HISS gives Sc on Si's site in beta-Si3N4 [P63/m] (net spin 1 μB at charge 0 and 0 μB at charge -1) a configuration coordinate displacement ΔQ for the 0/-1 transition of 1.19 amu^½ Å and a maximum atomic displacement between charge states 0 and -1 of 0.11 angstrom.